{"formula": "PtFe15", "sg": "Pm-3m", "case": "-1% uniaxial strain along [001]", "xc": "PBEsol+DMFT", "largest lasting moment of a d shell in the paramagnet [μB]": 1.852, "largest instantaneous moment of a d shell [μB]": 2.389}
{"formula": "titanium telluride (TiTe₃)", "sg": "P4/mmm", "case": "(110) plane strained biaxially by +1%", "xc": "PBEsol+DMFT", "largest lasting moment of a d shell in the paramagnet [μB]": 1.941, "largest instantaneous moment of a d shell [μB]": 2.208, "mass enhancement of the quasiparticles": 5.066}
{"formula": "calcium manganese oxide (CaMn₂O₅)", "sg": "Pmmn", "case": "+3% [001] uniaxial strain, lateral dimensions fixed", "xc": "PBEsol+DMFT", "largest lasting moment of a d shell in the paramagnet [μB]": 2.892, "largest instantaneous moment of a d shell [μB]": 3.103}
{"formula": "strontium vanadium oxide (SrV₂O₄)", "sg": "Cmcm", "case": "cell parameters taken from CaV₂O₄", "xc": "PBEsol+DMFT", "largest lasting moment of a d shell in the paramagnet [μB]": 0.804, "largest instantaneous moment of a d shell [μB]": 1.767, "mass enhancement of the quasiparticles": 2.295}
{"formula": "intermetallic NiInSn", "sg": "R3m", "xc": "PBEsol+DMFT", "largest lasting moment of a d shell in the paramagnet [μB]": 0.057, "largest instantaneous moment of a d shell [μB]": 0.935, "mass enhancement of the quasiparticles": 1.150}
{"formula": "intermetallic CrNi", "sg": "P4/mmm", "xc": "PBEsol+DMFT", "largest lasting moment of a d shell in the paramagnet [μB]": 0.448, "largest instantaneous moment of a d shell [μB]": 2.070, "mass enhancement of the quasiparticles": 1.510}
{"formula": "chromium boride (CrB₂)", "sg": "R-3m", "case": "(10-10) plane strained biaxially by +1.2%", "xc": "PBEsol+DMFT", "largest lasting moment of a d shell in the paramagnet [μB]": 0.153, "largest instantaneous moment of a d shell [μB]": 1.872, "mass enhancement of the quasiparticles": 1.225}
{"formula": "CuSiS₂Se", "sg": "C2/m", "case": "(001) plane strained biaxially by +3.6%", "xc": "PBEsol+DMFT", "largest lasting moment of a d shell in the paramagnet [μB]": 0.077, "largest instantaneous moment of a d shell [μB]": 0.457, "mass enhancement of the quasiparticles": 1.043}